{"formula": "CTe2", "sg": "Pnma", "xc": "PET-OMat-S+D3(BJ) (machine-learned potential)", "remark": "without LO-TO splitting", "highest Γ-point phonon frequency [cm-1]": 1083}
{"formula": "CrFe5Zn2", "sg": "I4/mmm", "xc": "r2SCAN", "remark": "doubtful: it relaxed to a cell whose proportions differ from the given one's by over 8%", "D(E) averaged from about 0.2 eV below to about 0.2 eV above EF [states/eV per atom]": 0.539, "spin polarization near EF [%]": -68.14, "highest spin moment of any atom [μ_B]": 3.161, "local orbital moment on the most magnetic species [μ_B]": -0.018}
{"formula": "TaAu5", "sg": "P-62m", "xc": "vdW-DF-cx", "calculated bandgap energy [eV]": 0.00}
{"formula": "Zn5STe4", "sg": "I-4", "xc": "DD-PBE0", "calculated minimum direct band gap [eV]": 1.920, "median energy of optical excitations [eV]": 5.089}
{"formula": "CdSnO3", "sg": "R-3c", "case": "(0001) biaxial strain, ε = +2%", "xc": "PBEsol", "median energy of optical excitations [eV]": 6.551, "mean in-plane stress (negative in compression) [GPa]": 6.519}
{"formula": "LaNiNb2O7Cl", "sg": "P4/mmm", "xc": "MS-PBEl", "remark": "doubtful: the run may have ended in a false, metastable or unconverged electronic or spin state", "D(E) averaged from about 0.4 eV below to about 0.4 eV above EF [states/eV per atom]": 0.183, "highest spin moment of any atom [μ_B]": 0.000}
{"formula": "TaNb3AsP3", "sg": "Cm", "case": "-3% biaxial strain in the (001) plane", "xc": "PET-MAD-S 1.6 (machine-learned potential)", "E(ε) − E(0) [meV/atom]": 28.23, "mean in-plane stress (negative in compression) [GPa]": -9.513}
{"formula": "Pb2Ag2Bi2Se3S3", "sg": "Pm", "xc": "MACE-MPA-0 (machine-learned potential)", "VRH shear modulus G [GPa]": 10.95, "VRH Young's modulus [GPa]": 28.88, "Poisson's ratio (Voigt–Reuss–Hill average)": 0.319, "polycrystalline longitudinal elastic wave velocity vl [km/s]": 2.431, "polycrystalline shear wave velocity [km/s]": 1.255, "θD from elastic constants [K]": 138.6}